Computed values

Crystal, Symmetry, Case, Method, Remark, Result
HfZr5N6, P2/m, "+2.4% biaxial strain in the (001) plane, other dimensions held", r2SCAN meta-GGA, -, density of states N(E) averaged over approximately E_F ± 0.4 eV 0.323 states/eV per atom
Hf3Zr2TiN6, C2/m, uniaxial strain ε = +3.6% along [001], r2SCAN meta-GGA, -, density of states N(E) averaged over approximately E_F ± 0.4 eV 0.311 states/eV per atom; strain energy 15.55 meV/atom; uniaxial stress σ (positive in tension) 12.38 GPa
V5B2Si, I4/mcm, -, WC, -, density of states N(E) averaged over approximately E_F ± 0.4 eV 0.476 states/eV per atom
MnIrSi, Pnma, constrained to the MnCoSi lattice, GGA-PBE, -, density of states N(E) averaged over approximately E_F ± 0.4 eV 0.652 states/eV per atom; spin polarisation in the vicinity of the Fermi level -11.67 %; largest on-site spin moment 2.452 μB
In2Al4N5As, P3m1, -, GGA-PBE, -, density of states N(E) averaged over approximately E_F ± 0.4 eV 0.115 states/eV per atom
Na5LiSe6, P-62m, -, SCAN, "doubtful: the k-mesh, or the interpolation on it, may be too coarse", density of states N(E) averaged over approximately E_F ± 0.4 eV 0.170 states/eV per atom
BaFe2S3, Cmcm, constrained to the BaFe2Se3 lattice, DFT-LDA, -, density of states N(E) averaged over approximately E_F ± 0.4 eV 0.670 states/eV per atom
HfTi3Si4, Pmmn, -, optB88-vdW, -, density of states N(E) averaged over approximately E_F ± 0.4 eV 0.560 states/eV per atom
MnFe2Ni9, P4/mmm, -, GGA-PBEsol, -, density of states N(E) averaged over approximately E_F ± 0.4 eV 0.805 states/eV per atom; spin polarisation in the vicinity of the Fermi level -35.30 %; largest on-site spin moment 3.123 μB
antimony, Im-3m, -, GGA-PBE, doubtful, density of states N(E) averaged over approximately E_F ± 0.4 eV 0.603 states/eV per atom
TiTaW2Co12, Amm2, -1.5% biaxial strain in the (001) plane, GGA-PBEsol, -, density of states N(E) averaged over approximately E_F ± 0.4 eV 0.948 states/eV per atom; mean biaxial stress (tension positive) -9.200 GPa
Zr2CO, R-3m, -, RPBE, -, density of states N(E) averaged over approximately E_F ± 0.4 eV 0.317 states/eV per atom
TaW3S6Te2, P3m1, -, rev-vdW-DF2, doubtful, density of states N(E) averaged over approximately E_F ± 0.4 eV 0.237 states/eV per atom
NbMoSSe3, P3m1, -, r²SCAN+rVV10, -, density of states N(E) averaged over approximately E_F ± 0.4 eV 0.394 states/eV per atom
Y3Pd4, R-3, uniaxial strain ε = +1.5% along [0001], r2SCAN meta-GGA, -, density of states N(E) averaged over approximately E_F ± 0.4 eV 0.495 states/eV per atom; strain energy 1.331 meV/atom; uniaxial stress σ (positive in tension) 1.394 GPa
Ta3W2Cr3N4, P4mm, -, GGA-PBEsol, -, density of states N(E) averaged over approximately E_F ± 0.4 eV 0.385 states/eV per atom
In6GaSb7, R3m, -, GGA-PBE, doubtful, density of states N(E) averaged over approximately E_F ± 0.4 eV 0.042 states/eV per atom
TaNbC2, P-6, "-3% biaxial strain parallel to (10-10), zero out-of-plane strain", GGA-PBEsol, -, density of states N(E) averaged over approximately E_F ± 0.4 eV 0.564 states/eV per atom; strain energy 46.16 meV/atom; mean biaxial stress (tension positive) -21.05 GPa
spinel MgNi2O4, -, -, r²SCAN+rVV10, -, density of states N(E) averaged over approximately E_F ± 0.4 eV 0.444 states/eV per atom; spin polarisation in the vicinity of the Fermi level 99.94 %; largest on-site spin moment 0.977 μB
MgCd3Cu2O6, P3m1, "+1.6% biaxial strain in the (0001) plane, other dimensions held", r2SCAN meta-GGA, -, density of states N(E) averaged over approximately E_F ± 0.4 eV 0.271 states/eV per atom; strain energy 4.674 meV/atom; mean biaxial stress (tension positive) 3.633 GPa
CoNb3S6, P6322, "+3% biaxial strain parallel to (0001), zero out-of-plane strain", GFN1-xTB (tight binding), -, density of states N(E) averaged over approximately E_F ± 0.4 eV 0.921 states/eV per atom; strain energy 13.56 meV/atom; mean biaxial stress (tension positive) 4.196 GPa
Ta5Ge3, I4/mcm, uniaxial strain ε = +0.5% along [110], GGA-PBE, -, density of states N(E) averaged over approximately E_F ± 0.4 eV 0.387 states/eV per atom; strain energy 0.362 meV/atom; uniaxial stress σ (positive in tension) 1.343 GPa
Co3Ni5B4, Amm2, -, GGA-PBE, -, density of states N(E) averaged over approximately E_F ± 0.4 eV 0.891 states/eV per atom; spin polarisation in the vicinity of the Fermi level -29.23 %; largest on-site spin moment 0.741 μB
LaNi3B4O12, R32, -, GGA-PBEsol, -, density of states N(E) averaged over approximately E_F ± 0.4 eV 0.294 states/eV per atom; spin polarisation in the vicinity of the Fermi level 80.48 %; largest on-site spin moment 0.818 μB